First-principles data

α-Sr2V2O7 (P-1), electrons
functional: HSE06+SOC
remark: The electrons are so heavy that they may hop rather than move in bands, which the calculation assumes
highest power factor over relaxation time (900 K): 4.3 ×10¹⁰ W/(m K² s)

MgInGaF$_{6}$ (P312, no. 149)
functional: DFT (r2SCAN)
rms displacement along one axis at 298 K (Mg): 0.117 Å
rms displacement along one axis at 298 K (In): 0.180 Å
rms displacement along one axis at 298 K (Ga): 0.111 Å
rms displacement along one axis at 298 K (F): 0.139 Å

La$_{12}$Ir$_{6}$In (Im$\bar{3}$, no. 204), 193Ir Mössbauer parameters
functional: DFT (r2SCAN)
quadrupole splitting (Ir): 4.46 mm/s
field gradient Vzz (Ir): 28.6 ×10²¹ V/m²
field gradient's asymmetry (Ir): 0.26

YVO$_{4}$ (I4$_{1}$/amd, no. 141), interstitial vanadium
functional: r2SCAN with HSE06 band edges
remark: further charges may be stable
transition level above valence band (+5/+4): 0.28 eV
transition level above valence band (+4/+3): 1.09 eV